Calculated properties

## ordered Ta$_{1.5}$Nb$_{2.5}$Au (Amm2), at 8 GPa
PET-MAD-S 1.6 (machine-learned potential) results
lowest optical phonon frequency at Γ (imaginary shown as negative): 30.86 cm⁻¹

## W-Ni-Zn compound WNi$_{6}$Zn (P4/mmm), biaxial ε$_{∥}$ = -1%, (001) plane
PBEsol results
lowest optical phonon frequency at Γ (imaginary shown as negative): 135.6 cm⁻¹

## lanthanum yttrium tantalum oxide LaYTa$_{2}$O$_{8}$ (P2), biaxial ε$_{∥}$ = -2.4%, (001) plane
PBEsol results
lowest optical phonon frequency at Γ (imaginary shown as negative): 110.7 cm⁻¹
average ε$_{∞}$: 4.781
polarization-averaged long-wavelength refractive index: 2.187

## Au$_{3}$La$_{3}$SbAs$_{2}$H$_{3}$ (R3)
PET-OMAD-S (machine-learned potential) results
lowest optical phonon frequency at Γ (imaginary shown as negative): 45.85 cm⁻¹

## ordered BeTe$_{0.75}$Se$_{0.25}$ (Amm2), biaxial ε$_{∥}$ = +3%, (010) plane
r2SCAN results
lowest optical phonon frequency at Γ (imaginary shown as negative): 31.47 cm⁻¹

## Zr-Ni-Al compound ZrNi$_{6}$Al (P4/mmm), biaxial ε$_{∥}$ = +1.5%, (110) plane
PBEsol results
lowest optical phonon frequency at Γ (imaginary shown as negative): 136.4 cm⁻¹

## barium silver bromide BaAg$_{2}$Br$_{8}$ (I422), under uniaxial strain of -1% in the [110] direction
r2SCAN results
remark: doubtful: it relaxed to a cell whose proportions differ from the given one's by over 8%
lowest optical phonon frequency at Γ (imaginary shown as negative): 28.81 cm⁻¹

## SrEuIr4Ge4 (Cmmm)
MACE-MPA-0 (machine-learned potential) results
lowest optical phonon frequency at Γ (imaginary shown as negative): 45.04 cm⁻¹

## Zr-Fe-Al compound Zr$_{2}$Fe$_{2}$Al (Immm), under uniaxial strain of +3% in the [100] direction
HSE06 results
lowest optical phonon frequency at Γ (imaginary shown as negative): 149.7 cm⁻¹

## AuSiAs (R3m), uniaxial ε_[11$\bar{2}$0] = +3%, ε$_{⊥}$ = 0
PBEsol results
lowest optical phonon frequency at Γ (imaginary shown as negative): 78.89 cm⁻¹

## calcium aluminum antimonide CaAl$_{2}$Sb$_{2}$ (R$\bar{3}$m)
PET-OMAD-S (machine-learned potential) results
lowest optical phonon frequency at Γ (imaginary shown as negative): 69.25 cm⁻¹

## alpha-PbO2-type stannic oxide, biaxial ε$_{∥}$ = +0.8%, (001) plane
PBEsol results
lowest optical phonon frequency at Γ (imaginary shown as negative): 135.5 cm⁻¹

## chalcopyrite cadmium germanium diarsenide (I$\bar{4}$2d), under uniaxial strain of -1.5% in the [110] direction
MACE-MPA-0+D3(BJ) (machine-learned potential) results
lowest optical phonon frequency at Γ (imaginary shown as negative): 30.23 cm⁻¹

## strontium palladium platinum oxide SrPdPt$_{2}$O$_{6}$ (Cmmm), biaxially strained by +4.5% in the (100) plane, cell otherwise fixed
r2SCAN results
lowest optical phonon frequency at Γ (imaginary shown as negative): 102.6 cm⁻¹

## palladium nickel boride PdNiB$_{2}$ (Pmn2$_{1}$)
PET-OMat-S (machine-learned potential) results
lowest optical phonon frequency at Γ (imaginary shown as negative): 113.0 cm⁻¹

## V-Fe-Bi compound VFeBi (P6$_{3}$/mmc)
PBEsol results
lowest optical phonon frequency at Γ (imaginary shown as negative): 39.83 cm⁻¹

## Ta-Nb-Co-Al compound TaNbCo$_{6}$Al$_{4}$ (I4/mmm), biaxially strained by -2.25% in the (001) plane, cell otherwise fixed
MACE-MPA-0 (machine-learned potential) results
lowest optical phonon frequency at Γ (imaginary shown as negative): 102.8 cm⁻¹

## cadmium tin sulfide CdSnS$_{2}$ (C2/m), biaxial ε$_{∥}$ = +1.2%, (001) plane
CHGNet 0.3.0 (machine-learned potential) results
lowest optical phonon frequency at Γ (imaginary shown as negative): -125.5 cm⁻¹

## niobium metal (Fddd), at 9 GPa
GFN1-xTB (tight binding) results
lowest optical phonon frequency at Γ (imaginary shown as negative): 59.48 cm⁻¹

## vanadium arsenide V$_{3}$As (Pm$\bar{3}$n), in the V$_{3}$P lattice
PBEsol results
lowest optical phonon frequency at Γ (imaginary shown as negative): 178.4 cm⁻¹

## yttrium scandium copper telluride YScCu$_{2}$Te$_{4}$ (P2/m)
optB88-vdW results
lowest optical phonon frequency at Γ (imaginary shown as negative): 53.21 cm⁻¹

## silver rubidium sulfide Ag$_{3}$RbS$_{2}$ (P$\bar{4}$m2), at 0.5 GPa
PBEsol results
lowest optical phonon frequency at Γ (imaginary shown as negative): -74.51 cm⁻¹

## K4HClBr2 (P2/m), +0.75% biaxial strain in the (001) plane
PBEsol results
lowest optical phonon frequency at Γ (imaginary shown as negative): 44.94 cm⁻¹
average ε$_{∞}$: 2.608
polarization-averaged long-wavelength refractive index: 1.615

## InGa2TeSe2 (P3m1), +2.4% biaxial strain in the (0001) plane
MACE-MPA-0+D3(BJ) (machine-learned potential) results
lowest optical phonon frequency at Γ (imaginary shown as negative): 17.25 cm⁻¹